Relaxed structures from a DFT study of Be on In's site at the P core of the perfect 60° dislocation in InP (F-43m)

They can include metastable forms and reference structures, such as a clean host or a free molecule. Learned potentials proposed many of the starting structures, and made any amorphous part.

The defect in the dipole's cell (BeIn287P288, charge +1), relaxed in r2SCAN:
576
Lattice="19.6787 -20.5315 -0.9592 23.5939 20.5315 0.4259 0 0 16.707" pbc="T T T"
P 25.753 -0.471 -0.324
In 19.065 -2.973 -0.054
P 16.718 -3.874 0.048
P 23.93 -3.849 -0.047
In 26.343 -2.989 -0.041
P 21.711 -7.256 0.127
P 29.089 -7.189 0.15
In 24.119 -6.412 0.101
P 31.576 -3.565 0.103
In 12.002 -3.189 0.067
P 21.521 -17.531 0.207
In 23.974 -16.657 0.202
P 24.137 -14.091 0.226
In 26.587 -13.28 0.229
P 26.644 -10.687 0.197
In 21.779 -9.819 0.203
In 29.073 -9.804 0.23
In 16.911 -6.423 0.199
In 31.516 -6.222 0.203
In 16.811 -16.687 0.268
P 16.953 -14.133 0.333
In 19.346 -13.243 0.261
P 19.379 -10.684 0.257
In 14.631 -9.881 0.393
P 14.567 -7.35 0.402
In 34.209 -2.888 0.414
P 12.241 -10.71 0.535
In 9.815 -6.532 0.605
P 42.182 -0.466 0.575
In 37.486 0.439 0.618
P 7.414 -7.296 0.744
P 9.736 -4.001 0.718
P 35.01 -0.41 0.696
P 38.001 2.962 0.77
In 5.366 -2.918 0.912
In 33.445 4.066 0.943
In 35.853 7.302 0.89
P 33.436 6.573 1.002
P 6.144 -0.442 1.09
In 8.681 0.394 1.072
In 1.372 0.462 1.086
P 31.088 3.182 1.075
In 31.019 10.71 1.098
P 9.23 2.915 1.187
In 28.66 7.363 1.177
P 28.623 9.891 1.203
P 11.768 6.294 1.287
P 26.311 6.429 1.31
In 14.188 7.231 1.347
P 14.207 9.84 1.273
P 21.482 9.816 1.349
In 16.645 10.684 1.337
In 23.88 10.697 1.31
P 16.728 13.266 1.334
P 23.95 13.254 1.344
In 26.342 14.161 1.292
In 11.779 3.677 1.358
In 26.445 3.883 1.367
P 19.108 6.393 1.398
In 21.515 7.255 1.381
In 19.177 14.101 1.37
P 19.414 16.662 1.435
P 26.552 16.712 1.384
In 21.877 17.551 1.433
P 14.819 -0.521 1.527
P 16.842 2.97 1.476
P 24.103 2.963 1.483
In 19.26 3.83 1.493
In 17.215 0.422 1.638
P 22.156 -0.461 1.75
P 29.316 -0.417 1.732
In 24.523 0.431 1.731
In 22.664 -2.988 2.017
In 31.423 0.858 2.034
P 20.278 -3.846 2.055
P 27.677 -3.803 2.083
In 15.444 -3.011 2.077
In 30.119 -2.892 2.13
P 25.376 -7.253 2.201
In 20.489 -6.401 2.209
In 27.796 -6.382 2.222
P 17.944 -17.573 2.345
In 20.361 -16.663 2.302
P 20.528 -14.103 2.343
In 22.945 -13.235 2.317
P 22.993 -10.668 2.292
P 30.275 -10.711 2.337
In 18.191 -9.822 2.348
In 25.418 -9.831 2.281
P 18.108 -7.27 2.29
P 32.731 -7.153 2.317
P 13.116 -3.887 2.309
In 15.808 -13.247 2.432
In 13.327 -6.43 2.443
P 15.815 -10.709 2.468
In 35.205 -6.381 2.461
P 35.4 -3.803 2.509
In 11.035 -9.87 2.62
In 37.923 -2.987 2.568
P 10.985 -7.349 2.68
P 38.591 -0.482 2.695
In 41.053 0.426 2.671
In 34.055 0.685 2.825
In 6.281 -6.431 2.861
In 8.77 -3.128 2.92
In 36.948 3.926 2.872
P 6.382 -3.894 2.981
P 34.555 3.169 3.01
P 37.009 6.454 2.964
In 32.255 7.388 3.103
P 9.565 -0.698 3.235
P 2.514 -0.428 3.171
In 4.998 0.457 3.19
P 5.494 2.995 3.244
In 29.913 4.053 3.174
P 32.213 9.904 3.17
In 7.997 3.79 3.283
P 8.108 6.375 3.293
P 29.866 6.563 3.252
In 27.443 10.732 3.305
In 13.003 10.756 3.348
P 13.141 2.878 3.45
P 15.453 6.392 3.45
In 10.56 7.207 3.366
In 25.11 7.284 3.401
P 17.862 9.822 3.431
P 25.066 9.834 3.39
In 20.284 10.676 3.439
P 27.481 13.271 3.365
In 22.783 14.119 3.441
P 27.642 3.015 3.461
In 15.559 3.814 3.541
P 22.73 6.398 3.471
In 17.878 7.25 3.479
P 20.366 13.24 3.456
P 23.023 16.675 3.515
In 25.445 17.597 3.486
In 13.586 0.317 3.584
P 20.506 2.971 3.6
In 22.89 3.843 3.558
P 18.498 -0.445 3.774
In 20.888 0.427 3.79
In 28.072 0.503 3.782
P 25.752 -0.468 3.854
P 23.93 -3.848 4.129
In 19.018 -2.966 4.101
In 26.342 -2.987 4.135
P 16.665 -3.864 4.188
P 21.711 -7.254 4.302
P 29.09 -7.187 4.329
In 24.12 -6.412 4.277
P 31.577 -3.563 4.28
P 21.53 -17.533 4.382
In 16.812 -16.689 4.441
In 23.988 -16.667 4.381
P 24.143 -14.098 4.404
In 26.59 -13.273 4.425
In 19.348 -13.242 4.434
P 19.382 -10.683 4.431
P 26.647 -10.683 4.381
In 21.781 -9.816 4.377
In 29.076 -9.801 4.415
In 16.889 -6.409 4.365
In 31.517 -6.22 4.382
P 11.428 -0.648 4.436
P 16.957 -14.136 4.505
In 14.608 -9.83 4.54
P 14.523 -7.291 4.518
In 12.06 -3.105 4.525
In 34.21 -2.887 4.59
P 12.226 -10.68 4.696
In 9.806 -6.591 4.81
P 42.186 -0.467 4.753
In 37.49 0.437 4.789
P 7.4 -7.322 4.934
P 35.014 -0.411 4.869
P 38.003 2.96 4.943
P 9.795 -4.099 4.973
In 5.369 -2.928 5.1
In 33.446 4.075 5.118
In 35.849 7.328 5.058
P 31.089 3.188 5.25
P 33.436 6.583 5.175
P 6.096 -0.451 5.305
In 8.623 0.399 5.35
In 1.378 0.46 5.27
In 31.009 10.692 5.278
P 9.229 2.911 5.389
In 28.654 7.355 5.354
P 28.613 9.88 5.382
In 11.794 3.64 5.511
In 26.44 3.879 5.544
P 11.774 6.275 5.465
P 26.305 6.424 5.487
In 14.188 7.229 5.523
P 14.208 9.839 5.451
P 21.486 9.819 5.526
In 16.646 10.683 5.515
In 23.884 10.698 5.486
P 16.729 13.266 5.512
P 23.954 13.254 5.521
In 19.177 14.101 5.548
In 26.347 14.157 5.47
P 19.114 6.401 5.576
In 21.52 7.259 5.558
P 19.415 16.663 5.613
P 26.556 16.706 5.563
In 21.878 17.55 5.613
P 14.922 -0.522 5.75
P 16.855 2.974 5.655
P 24.097 2.961 5.66
In 19.264 3.839 5.672
In 17.27 0.429 5.849
P 22.132 -0.459 5.919
P 29.319 -0.415 5.906
In 24.505 0.427 5.903
P 20.257 -3.842 6.209
In 22.646 -2.987 6.182
In 31.426 0.862 6.204
P 27.678 -3.801 6.259
In 15.493 -2.999 6.282
In 30.12 -2.891 6.307
P 25.376 -7.251 6.378
In 20.478 -6.396 6.376
In 27.796 -6.38 6.4
P 17.944 -17.575 6.517
In 20.361 -16.662 6.473
P 20.527 -14.102 6.515
In 22.943 -13.233 6.489
P 22.993 -10.667 6.466
P 30.276 -10.725 6.517
In 18.185 -9.818 6.516
In 25.418 -9.829 6.463
P 18.096 -7.266 6.451
P 32.73 -7.157 6.494
In 15.804 -13.238 6.592
P 15.803 -10.697 6.608
In 13.351 -6.497 6.642
In 35.203 -6.383 6.638
P 13.213 -3.976 6.602
P 35.397 -3.805 6.686
In 37.918 -2.987 6.744
In 11.035 -9.889 6.811
In 41.046 0.426 6.844
P 10.994 -7.376 6.885
P 38.586 -0.483 6.87
In 6.277 -6.435 7.045
In 34.057 0.685 6.996
In 36.948 3.929 7.041
In 8.768 -3.146 7.109
P 37.007 6.458 7.126
P 6.375 -3.901 7.174
P 34.556 3.169 7.181
In 32.253 7.38 7.281
P 2.502 -0.428 7.365
In 4.985 0.453 7.409
P 5.49 2.99 7.434
In 29.911 4.049 7.351
P 29.863 6.559 7.429
P 32.211 9.894 7.35
P 9.51 -0.707 7.541
In 7.998 3.768 7.492
P 8.11 6.359 7.483
In 10.565 7.186 7.545
In 27.44 10.729 7.485
In 13.001 10.751 7.526
P 27.477 13.267 7.547
P 13.135 2.861 7.623
P 27.64 3.013 7.637
P 15.449 6.382 7.626
P 22.729 6.397 7.65
In 25.108 7.283 7.58
P 17.861 9.818 7.608
P 25.063 9.832 7.569
In 20.282 10.673 7.616
P 20.366 13.238 7.633
In 22.784 14.118 7.619
In 13.553 0.294 7.722
In 15.552 3.801 7.713
In 22.888 3.844 7.738
In 17.873 7.245 7.656
P 23.026 16.674 7.694
In 25.451 17.595 7.668
P 20.504 2.971 7.781
P 25.749 -0.469 8.024
P 18.515 -0.449 7.985
In 20.899 0.429 7.984
In 28.07 0.501 7.954
P 23.924 -3.847 8.294
In 19.048 -2.969 8.287
In 26.337 -2.987 8.307
In 24.114 -6.41 8.448
P 16.703 -3.872 8.385
In 21.776 -9.817 8.549
P 21.705 -7.254 8.469
P 29.089 -7.192 8.505
In 16.904 -6.418 8.547
P 31.576 -3.566 8.457
P 21.518 -17.529 8.558
In 16.811 -16.688 8.611
In 23.972 -16.654 8.557
P 24.136 -14.088 8.578
In 26.588 -13.283 8.609
In 19.345 -13.243 8.606
P 19.376 -10.683 8.599
P 26.645 -10.689 8.56
In 29.074 -9.807 8.591
In 31.516 -6.223 8.559
P 16.951 -14.133 8.668
In 14.627 -9.883 8.717
P 14.56 -7.354 8.697
In 12.05 -3.12 8.711
P 11.422 -0.661 8.651
In 34.208 -2.887 8.767
P 12.238 -10.713 8.872
P 42.166 -0.466 8.931
In 9.807 -6.583 9.001
P 35.011 -0.41 9.044
In 37.487 0.44 8.964
P 7.403 -7.325 9.115
P 38.001 2.964 9.116
P 9.782 -4.088 9.19
In 35.852 7.301 9.234
In 5.37 -2.922 9.29
In 33.445 4.064 9.293
In 1.35 0.467 9.45
P 31.088 3.177 9.424
P 33.436 6.57 9.35
P 6.1 -0.451 9.521
In 28.655 7.354 9.531
In 31.01 10.689 9.456
P 9.223 2.882 9.606
P 11.771 6.247 9.649
P 14.204 9.828 9.629
P 28.614 9.879 9.561
In 26.342 14.157 9.648
In 8.668 0.356 9.707
In 11.779 3.601 9.686
In 26.442 3.88 9.72
P 26.306 6.424 9.664
In 14.179 7.215 9.697
In 21.511 7.252 9.735
P 21.48 9.813 9.703
In 16.641 10.677 9.691
In 23.878 10.695 9.664
P 16.725 13.26 9.689
P 23.949 13.251 9.7
In 19.173 14.098 9.724
P 26.557 16.705 9.747
P 16.834 2.956 9.838
P 24.1 2.961 9.837
P 19.105 6.389 9.754
P 19.407 16.66 9.788
In 21.868 17.55 9.785
In 19.249 3.825 9.852
P 14.854 -0.545 9.971
In 17.227 0.406 10.036
P 22.155 -0.462 10.098
P 29.314 -0.419 10.081
In 24.522 0.43 10.081
P 20.282 -3.849 10.391
P 27.673 -3.803 10.432
In 22.666 -2.989 10.362
In 31.423 0.853 10.381
In 15.518 -3.004 10.467
In 30.116 -2.894 10.482
P 22.986 -10.665 10.641
In 25.411 -9.824 10.634
P 18.111 -7.278 10.631
P 25.37 -7.247 10.55
In 20.49 -6.402 10.555
In 27.792 -6.381 10.573
P 17.937 -17.57 10.695
In 20.355 -16.66 10.652
P 20.52 -14.1 10.692
In 22.937 -13.232 10.667
P 30.272 -10.734 10.691
In 18.192 -9.829 10.694
P 32.728 -7.164 10.671
P 13.259 -4.055 10.723
In 15.81 -13.262 10.772
P 15.817 -10.726 10.791
In 13.369 -6.575 10.801
In 35.2 -6.387 10.815
P 35.395 -3.807 10.863
In 37.916 -2.988 10.922
In 11.04 -9.927 10.981
P 38.58 -0.482 11.048
In 41.039 0.429 11.026
P 11.003 -7.418 11.05
In 6.277 -6.436 11.221
In 34.055 0.681 11.175
In 36.948 3.92 11.221
In 8.766 -3.126 11.334
P 37.008 6.448 11.309
P 6.378 -3.901 11.36
P 34.554 3.165 11.36
P 2.473 -0.424 11.539
In 29.912 4.04 11.526
In 32.252 7.364 11.456
P 32.209 9.877 11.524
In 4.943 0.473 11.586
P 5.467 3.004 11.6
P 29.861 6.549 11.604
In 7.994 3.737 11.716
P 8.101 6.338 11.664
In 10.549 7.174 11.719
P 25.062 9.832 11.745
In 12.996 10.742 11.702
In 27.438 10.728 11.661
P 27.477 13.267 11.723
P 13.094 2.838 11.84
P 27.639 3.008 11.813
P 15.435 6.365 11.804
P 22.728 6.397 11.825
In 17.863 7.234 11.833
In 25.107 7.282 11.756
P 17.853 9.808 11.785
In 20.275 10.668 11.793
P 20.36 13.233 11.81
In 22.776 14.116 11.795
In 25.426 17.6 11.837
In 15.534 3.786 11.899
In 22.89 3.844 11.913
P 23.009 16.671 11.868
In 13.644 0.326 12.034
P 20.507 2.969 11.955
P 9.412 -0.689 12.063
P 18.538 -0.456 12.145
In 28.073 0.498 12.133
P 25.753 -0.471 12.205
In 20.916 0.429 12.153
P 23.929 -3.848 12.479
In 19.073 -2.973 12.464
In 26.342 -2.99 12.487
In 24.117 -6.411 12.629
P 16.733 -3.889 12.553
P 31.574 -3.566 12.632
P 21.513 -17.53 12.738
In 23.968 -16.656 12.733
P 26.64 -10.677 12.731
In 21.777 -9.818 12.73
P 21.709 -7.255 12.653
P 29.087 -7.19 12.679
In 16.918 -6.436 12.723
In 31.514 -6.223 12.733
In 16.81 -16.689 12.796
P 24.132 -14.088 12.756
In 26.582 -13.267 12.771
In 19.344 -13.244 12.788
P 19.376 -10.685 12.783
In 29.072 -9.804 12.761
In 12.092 -3.406 12.842
P 16.95 -14.134 12.859
In 14.635 -9.912 12.894
P 14.579 -7.386 12.871
In 34.207 -2.888 12.944
P 11.482 -0.9 12.904
P 12.237 -10.715 13.058
P 42.162 -0.465 13.111
In 37.485 0.438 13.145
In 9.801 -6.676 13.165
P 35.009 -0.411 13.224
P 7.386 -7.359 13.286
P 9.777 -4.19 13.349
P 38.001 2.96 13.297
In 5.363 -2.832 13.426
In 35.852 7.298 13.416
In 33.445 4.063 13.472
P 33.435 6.569 13.531
P 6.212 -0.375 13.615
In 1.346 0.465 13.634
P 31.088 3.179 13.604
In 31 10.659 13.628
Be 8.397 0.347 13.693
P 9.112 2.595 13.739
In 28.65 7.341 13.706
P 28.603 9.864 13.736
P 11.738 6.206 13.817
P 26.301 6.417 13.84
P 14.194 9.808 13.804
In 23.882 10.702 13.839
In 26.347 14.178 13.818
In 11.619 3.543 13.856
In 26.441 3.874 13.896
P 19.109 6.395 13.929
In 14.154 7.187 13.872
In 21.517 7.257 13.911
P 21.483 9.818 13.879
In 16.632 10.667 13.867
P 16.721 13.253 13.865
P 23.955 13.259 13.873
In 19.169 14.094 13.901
P 26.562 16.73 13.905
P 16.848 2.962 14.012
P 24.098 2.957 14.012
In 19.262 3.835 14.025
P 19.406 16.658 13.966
In 21.867 17.549 13.967
P 14.955 -0.54 14.153
In 17.311 0.425 14.205
P 22.151 -0.463 14.278
P 29.317 -0.419 14.26
In 24.52 0.426 14.26
In 22.666 -2.99 14.545
P 20.281 -3.849 14.58
P 27.676 -3.803 14.612
In 15.566 -3.021 14.629
In 31.424 0.855 14.562
P 25.372 -7.248 14.73
In 20.491 -6.403 14.738
In 30.119 -2.894 14.66
In 20.356 -16.659 14.832
In 22.938 -13.233 14.845
P 22.989 -10.666 14.822
In 25.413 -9.824 14.812
P 18.11 -7.277 14.819
P 32.728 -7.161 14.845
In 27.795 -6.381 14.751
P 17.938 -17.572 14.877
P 20.521 -14.1 14.873
P 30.271 -10.727 14.863
In 18.19 -9.829 14.878
P 13.342 -4.134 14.885
In 15.808 -13.251 14.961
P 15.811 -10.712 14.992
In 13.401 -6.647 14.992
In 35.201 -6.385 14.99
P 35.395 -3.806 15.04
In 37.916 -2.988 15.1
In 11.038 -9.927 15.171
P 11.01 -7.414 15.239
P 11.374 -0.854 15.206
P 38.579 -0.482 15.228
In 41.037 0.428 15.207
In 6.253 -6.456 15.38
In 8.633 -3.108 15.363
In 34.056 0.683 15.355
In 36.949 3.922 15.401
P 6.285 -3.924 15.487
P 9.22 -0.601 15.462
P 34.555 3.166 15.54
P 37.009 6.45 15.491
In 32.251 7.368 15.636
P 2.517 -0.426 15.702
In 5.007 0.465 15.686
In 29.912 4.044 15.705
P 32.208 9.881 15.704
P 5.473 3.003 15.782
In 7.995 3.74 15.752
P 8.101 6.341 15.812
P 29.861 6.553 15.782
In 27.432 10.72 15.836
In 10.546 7.185 15.876
In 25.107 7.279 15.933
P 25.057 9.827 15.921
In 12.997 10.746 15.874
P 27.457 13.256 15.895
P 13.091 2.912 15.981
P 27.639 3.009 15.991
P 15.441 6.382 15.978
P 22.728 6.396 16.002
In 17.87 7.243 16.008
P 17.857 9.816 15.961
In 20.28 10.672 15.968
P 20.365 13.237 15.985
In 22.782 14.119 15.969
P 23.024 16.674 16.044
In 25.447 17.602 16.008
In 13.586 0.411 16.074
P 20.509 2.969 16.131
In 15.551 3.808 16.068
In 22.892 3.843 16.089
P 18.539 -0.454 16.336
In 20.918 0.431 16.338
In 28.073 0.499 16.311
